Calculated properties

crystal & system & method & remark & adsorption energy (negative if bound) [eV] & change in adsorption energy from the clean surface (positive if weaker) [eV] \\
\hline
HCHO adsorbed on Mo(110) precovered with 1.8 CH2CHCHCH2 per nm² & 1.12 nm² cell & rev-vdW-DF2 & this method missed its lab check on clean surfaces; the layer has a lower arrangement that the search missed & -2.43 & -0.04 \\